Simulation summary

With r2SCAN+D3(BJ), we obtain for ZrHfCSi (space group Pmc21, orthorhombic) (remark: doubtful: it includes the strain energy of another functional's geometry) a formation energy referenced to the Pmc21 phases of Zr2CSi and Hf2CSi of -0.845 meV atom⁻¹.

Calculations on Zr3HfC2Si2 (space group Pm, monoclinic) with PBEsol (remark: doubtful: the cell and its end members may not have kept one structure) yield a formation energy referenced to the Pmc21 phases of Zr2CSi and Hf2CSi of -0.307 meV atom⁻¹.